Calculated properties

Q: What does r²SCAN+rVV10 give for rhombohedral K1 Sb1 Se2 in R-3m, rhombohedral?
A: The net spin moment is 0.0 Bohr magnetons per atom.

Task: estimate the anisotropic Eliashberg theory in PBEsol result for tetragonal B2 Rh2 Zn1 in I4/mmm, tetragonal.
Answer: Tc (aniso. Eliashberg) 0.0 K

Q: What does Boltzmann equation in r²SCAN give for cubic B1 Li1 Si1 in F-43m, cubic?
A: The r2SCAN direction-averaged lattice thermal conductivity κL at 300 K is 44.47 W m-1 K-1.

Task: estimate the LDA result for tetragonal Ce1 In1 in P4/mmm, tetragonal.
Answer: ρ_calc 8.81 g/cm³ and density of states at the Fermi level 2.19 per eV per atom

Task: estimate the r²SCAN, from the Fermi surface result for orthorhombic Mo1 Pt2 Si3 in Pmc21, orthorhombic.
Answer: ⟨ħω_p⟩ 3.63 eV

Task: estimate the Boltzmann equation in PET-MAD (on a structure that the potential relaxed and DFT didn't) result for tetragonal Na1 O1 Rb1 in P4/nmm, tetragonal (temperature: 300).
Answer: MFP below which phonons contribute 50% of κ_lat at 300 K (ML potential, BTE) 2.0 nm

Q: What does HSE06 give for chalcopyrite BeSnAs2?
A: The calculated Eg^dir is 1.54 eV, the calculated Eg (with SOC) is 1.21 eV, the ρ_calc is 5.21 g/cm³ and the formation energy ΔEcp relative to the most competing phases is -64 meV per atom.

Task: estimate the r²SCAN result for orthorhombic Ce1 Tl1 in Pmmm, orthorhombic.
Answer: calculated electronic band gap 0.0 eV

Q: What does r²SCAN give for Rb2PbF6 in P-3m1?
A: The ρ_calc is 5.20 g/cm³, the formation energy ΔEcp relative to the most competing phases is -56 meV per atom and the atomisation energy per atom is 3.70 eV atom⁻¹.

Task: estimate the r²SCAN+rVV10 result for rhombohedral Cd1 K4 P2 in R-3m, rhombohedral (temperature: 300).
Answer: lattice thermal conductivity along the most conductive direction at 300 K (BTE, r2SCAN) 1.56 W m-1 K-1, smallest principal value of the lattice thermal conductivity tensor at 300 K from the Boltzmann transport equation with r²SCAN 1.39 W m-1 K-1, ratio of maximum to minimum directional lattice thermal conductivity at 300 K from the Boltzmann transport equation with the r2SCAN functional 1.12, average lattice thermal conductivity κL at 300 K without isotope scattering (Boltzmann transport equation, r2SCAN) 1.51 W m-1 K-1, mean phonon Γ/ω at 300 K (r2SCAN BTE) 3.9 % and phonon mean free path at 50% cumulative lattice thermal conductivity at 300 K (BTE, r2SCAN) 25.6 nm

Q: What does r²SCAN, harmonic give for tetragonal As1 Be1 Li1 in P4/nmm, tetragonal?
A: The first phonon band gap edge ratio from r2SCAN (upper/lower, 1 when there is no gap) is 1, the maximum phonon frequency (r2SCAN) is 571 1/cm and the min ω_opt(Γ) (r2SCAN, < 0 if imaginary) is 123 1/cm.

Task: estimate the r²SCAN result for orthorhombic iron diarsenide (FeAs2) in Pnnm, orthorhombic.
Answer: Debye sound velocity 4.46 km s⁻¹, maximum speed of sound in any direction 7.05 km s⁻¹, slowest speed of sound in any crystal direction 3.37 km s⁻¹, acoustic impedance Z (polycrystal) 49.2 MRayl and Cahill's glass limit of the phonon thermal conductivity at 300 K 1.13 W m-1 K-1

Q: What does HSE06 give for rhombohedral Br1 Ca2 Sb1 in R-3m, rhombohedral?
A: The calculated Eg^dir is 1.54 eV.

Task: estimate the HSE06 result for rhombohedral In1 O2 Rb1 in R-3m, rhombohedral.
Answer: ΔEf -1.5 eV atom⁻¹

Task: estimate the r²SCAN result for antiperovskite La3AlN in Pm-3m, cubic.
Answer: ΔEf -0.9 eV atom⁻¹

Q: What does r²SCAN give for trigonal rubidium hexafluorogermanate?
A: The electronic part of the relative permittivity (εel) is 2.07, the minimum optical phonon frequency at q = 0 is 71 1/cm and the highest zone-centre vibrational frequency including the LO shift is 634 1/cm.